First-principles data

Compound & Space group & System & Functional & Work function [eV] \\
\hline
ordered W$_{0.5}$Mo$_{0.5}$Si$_2$ & Cmmm, no. 65 & (010) surface, thickness t = 3.9 Å & RPBE & 4.35 \\